Calculated properties

* Li$_{23}$Nb$_{8}$O$_{32}$ (space group Cm, no. 8): r²SCAN (remark: the magnetic order is undecided) maximum local moment m$_{max}$ 0.45 μB, J$_{s}$ 0.02 T, FM stabilisation energy against the most favourable competing order 0.0 meV per magnetic atom
* Cu$_{3}$O$_{2}$(O$_{2}$) (space group P$\bar{1}$, no. 2): r²SCAN+U+rVV10 maximum local moment m$_{max}$ 0.65 μB, J$_{s}$ 0.00 T